First-principles data

r2SCAN meta-GGA run on Ca1 Ho1 O6 V2 (Pc), (012) facet finished: surface energy σ = 1.5 J m⁻²
G0W0@r²SCAN run on Bi3ScO6 (Ia-3), start: r²SCAN finished: min. Eg^dir (G0W0, r2SCAN start) = 3.52 eV, energy difference between the lowest direct and fundamental quasiparticle gaps (G₀W₀, r²SCAN starting point) = 0.00 eV
r2SCAN meta-GGA run on SrLaZnRuO6 (Pc) finished: volume per atom = 12 Å3/atom
r2SCAN meta-GGA run on Ni2 Ti1 (I4/mmm) finished: volume per atom = 12 Å3/atom